Calculated properties

α-Al₂O₃ (surface orientation (1-102), no adsorbates), ordered monolayer of the carboxylic acid C9H18O2 (R-COOH → RCOO* + H*, R = octyl, H* on a surface anion), 4.11 molecules/nm², 1 per cell by optB88-vdW on rev-vdW-DF2 geometries (remark: not checked against measurements) → average reaction energy per adsorbate (uncoated surface and gas as reference, negative = favourable) -3.98 eV
ordered Hf₀.₅Zr₀.₅O₂ in Pc, No. 7, Hᵢ–Y_{Zr} pair, polar orthorhombic phase, Hf and Zr in alternate (001) planes, charge -1, spin 1/2, about C1 symmetry, nucleus: Zr with 7 O at 2.11 to 2.28 Å and 1 H at 2.50 Å, with the most spin by PBEsol on HSE06 geometries (remark: hardly checked against measurements for such a metal; this charge is never the stable one; the orbital term is left out, and may be large; the isotropic part lacks core polarization) → b(⁹¹Zr) (axial hf coupling, A∥ = a + 2b) -15.9 MHz
zinc-blende GaAs in F-43m, interstitial W, net spin 3 μB at charge +3 and 2 μB at charge +2 by DFT-r2SCAN (remark: one charge would lose its carrier to a band) → ΔQ (+3/+2) 2.33 amu^½ Å, peak atomic displacement for the +3/+2 charge-state pair 0.11 Å
P on Ni's site in amorphous Ni50Zr50, mean over sites by RPBE on r²SCAN geometries (remark: the same calculation in r2SCAN missed its lab check; a learned potential made the glass; only 2 sites gave a value; sites were chosen for an easy hop of the host's atom) → ΔQ relative to Ni self-diffusion (ΔEm − Eb, vacancy mechanism, Eb > 0 for attraction) 0.53 eV
the reaction Al(CH3)Cl2* → Al(CH3)Cl* + Cl* on Al-terminated Ni2Al3(10-11) by harmonic transition-state theory on optB88-vdW//rev-vdW-DF2 (remark: the same calculation in rev-vdW-DF2 missed its lab check on barriers) → log10 of the forward rate constant in s⁻¹ at 200 °C 9.1, log10 of the forward rate constant in s⁻¹ at 300 °C 9.8, log10 of the forward rate constant in s⁻¹ at 400 °C 10.3, lg(k_rev/s⁻¹) at 300 °C, site-normalised, unit coverages 11.3, log10 of the probability of reaction per surface impingement from the gas at 300 °C 0.0
c-In₂O₃, Ti_{In}–C_{O} pair, charge +1, C1 symmetry, local vibrational mode: the 2nd highest of 2 by DFT-r2SCAN (remark: its lab check passed, but had no case like this) → harm. freq. 685 cm-1, harmonic frequency with ¹³C substituted for ¹²C at the defect C atom 672 cm-1, ω_harm (¹⁶O→¹⁸O, one O at 1.51 Å from defect C) 673 cm-1
amorphous In-Ga-Zn oxide (In:Ga:Zn = 2:2:1), O atom (of a hydroxyl; neighbours In at 2.16 Å (which has 5 O), In at 2.24 Å (6 O), In at 2.30 Å (6 O); H at 1.020 Å; 1.02 Å from the defect) at interstitial H (charge +1; as a hydroxyl; nearest metals In at 2.3 Å, In at 2.6 Å, In at 2.7 Å, In at 2.7 Å and Ga at 3.0 Å), 1 eV broadening, energy scale calibrated to ZnO's measured peak by r²SCAN with half a core hole (remark: not checked against measurements; a learned potential made the glass; includes a lasting rearrangement of the glass) → O K-edge XAS peak cross-section (1st of 3 peaks) 1.08 Mb, X-ray absorption cross-section σ at the 2nd of 3 O K-edge peaks 1.40 Mb, O K-edge XAS peak height (absolute cross section, 3rd of 3 peaks) 0.52 Mb
GaN, Va_{Ga}–Cd_{Ga} pair, net spin moment: 2 μB for charge +2, 1 μB for charge +1 by DFT-r2SCAN (remark: the same atoms are lower as another defect; one charge would lose its carrier to a band; from an extrapolated curve; such barriers missed their lab check, and real ones can be far lower) → Eb (Marcus), electron capture, q = +2 2.00 eV, Marcus barrier height for hole trapping at the defect with charge +1 0.13 eV
m-HfO₂, Liᵢ–In_{Hf} pair, charge -1, spin 1/2, about C1 symmetry, nucleus: O with 4 Hf at 2.14 to 2.24 Å, 3.84 Å from the atom with the most spin by DFT-HSE06 (remark: this charge is never the stable one) → ¹⁷O Fermi contact term -2.30 MHz, ¹⁷O anisotropic hfi parameter (A∥ − a)/2 -3.39 MHz, quadrupolar coupling constant χ of oxygen-17 -0.77 MHz, EFG asymmetry (Vxx − Vyy)/Vzz 0.22, Voronoi spin population of the atom 0.042 electrons, p-projected spin magnetization within the atom's PAW sphere 0.011 electrons
diffusion of the interstitial C along the coincidence interface of Al-terminated θ-CuAl2(001) with N-terminated WC-type TaN(0001), 3:15 heterointerface supercell, azimuthal angle 15°, misfit strain of 0.1% and -3.7% accommodated in TaN by DFT-r2SCAN (remark: this method missed its lab check; an idealized interface; metastable, as the host can rebuild around the defect) → migration barrier Em, [010] direction 1.44 eV, migration barrier Em, [-100] direction 1.44 eV, lowest-direction migration energy relative to bulk 0.59 eV, migration barrier in the easiest direction minus the bulk's, plus the segregation energy 0.06 eV
Mo(C₆H₆)(CO)₃* on NH-precovered Mo(110), 9.1 NH nm⁻², 1.75 nm² surface supercell by rev-vdW-DF2 (remark: the layer rearranges into a lower form than its reference) → total net Bader charge summed over the adsorbate atoms -2.83 e, Δφ on adsorption -0.18 eV, upper end of the adsorbate's harmonic vibrational spectrum 3114 cm-1
B1-phase AlN with Ga occupying 12.5% and Gd occupying 12.5% of cation sites, no applied stress, one SQS realization with cell contents Al₃₆Ga₆Gd₆N₄₈ by DFT-r2SCAN (remark: not checked against measurements) → cell length a 4.233 Å